Computed values

HSE06+D3 run on SrAg₂GeS₄ (space group Ama2) finished: theoretical band gap = 2.10 eV [experiment: SrAg2GeS4 (tetragonal): band gap 1.73 eV]
HSE06 run on Rb3Mg2BrCl6 (space group I4/mmm) finished: theoretical band gap = 5.66 eV
HSE06 run on Y₂BiGaO₇ (space group Imma) finished: theoretical band gap = 2.35 eV
r2SCAN run on Mg₄Cd₃Se₂S₅ (space group I4̄m2) finished: theoretical band gap = 1.89 eV
HSE06 run on AgAl₅S₈ (space group F4̄3m) finished: theoretical band gap = 2.39 eV
HSE06 run on CdInAlGeP₄ (space group I4̄) finished: theoretical band gap = 2.21 eV
r2SCAN run on CdZnSi₂P₄ (space group Pc) finished: theoretical band gap = 1.83 eV
HSE06 run on InTeI (space group P2₁/c) finished: theoretical band gap = 2.41 eV
HSE06 run on Li₃TaSe₄ (space group P4̄3m) finished: theoretical band gap = 3.47 eV
r2SCAN run on Na3Be2ZnP3 (space group Cmcm) finished: theoretical band gap = 1.77 eV
HSE06 run on La₂ZnGeO₂ (space group P6₃/mmc) finished: theoretical band gap = 0.68 eV
r²SCAN+rVV10 run on B₂SO₆ (space group I4/m) finished: theoretical band gap = 7.24 eV
r²SCANh run on PbCu₁₆Cd₈Si₈Te₇S₂₄ (space group Cm) finished: theoretical band gap = 1.26 eV
HSE06 run on KZn₂Ta₂F₁₅ (space group R3̄c) finished: theoretical band gap = 6.33 eV
r2SCAN run on Li2LaOs2O7 (space group Cmc21) finished: theoretical band gap = 0.25 eV
G0W0 with spin-orbit coupling run on CsSc₃Te₅ (space group C2/m) finished: theoretical band gap = 1.10 eV
HSE06 run on Mg₂₅SnSe₂₇ (space group Cm) finished: theoretical band gap = 1.63 eV
r²SCAN+U run on Y₇Cu₁₆TaO₃₂ (space group P1) finished: theoretical band gap = 0.43 eV
HSE06 run on CuInHfS₃ (space group Cmcm) finished: theoretical band gap = 1.47 eV
r2SCAN run on Ca₅YGe₃ (space group Pnma) finished: theoretical band gap = 0.00 eV
HSE06 run on CaLa7Bi7TeO32 (space group P2) finished: theoretical band gap = 2.47 eV
r2SCAN run on Ca7CdO8 (space group P4/mmm) finished: theoretical band gap = 2.86 eV
r2SCAN run on diopside (calcium magnesium disilicate) finished: theoretical band gap = 5.98 eV
r²SCAN+rVV10 run on Cu2CdSiS4 (space group P21/m) finished: theoretical band gap = 1.27 eV [experiment: Cu2CdSiS4 (wurtz-stannite, Pmn21): band gap 2.45 eV (300 K, indirect)]